Simulation summary

Crystal; Symmetry; Case; Method; Result; experiment
chalcopyrite AgGaS2; I-42d; -1.5% uniaxial strain along [001]; r2SCAN; low-frequency dielectric constant 9.0; unstrained AgGaS2 (chalcopyrite, I-42d): static permittivity 8.37
SrTa₂Si₂C; P4/mmm; -; HSE06; softest optical mode frequency at q = 0 (negative if unstable) 120.8 cm-1; -